Simulation summary

formula, symmetry, system, functional, remark, isotropic ¹⁷⁷Hf hyperfine coupling a [MHz], axial ¹⁷⁷Hf hyperfine coupling b (A∥ = a + 2b) [MHz]
monoclinic hafnium(IV) oxide, #14, "titanium substituting for hafnium neighboring fluorine substituting for oxygen, charge -1, spin 1, on the O site with 3 Hf at a mean 2.08 Å, about C1 symmetry, nucleus: Hf with 7 O at 2.06 to 2.25 Å, 4.0 Å from the atom with the most spin", DFT-HSE06, hardly checked against measurements for such a metal; the isotropic part lacks core polarization, 2.53, 0.21